1. NaLi4AuO4 (sodium lithium gold oxide) (space group C2/m, monoclinic): r2SCAN field gradient Vzz (Au) 18.3 ×10²¹ V/m², field gradient's asymmetry (Au) 0.19
2. tetragonal potassium hexachlorostannate(IV), electron transport: r2SCAN+SOC Seebeck coefficient at 900 K (doping 1e+21 per cm³) -58 μV/K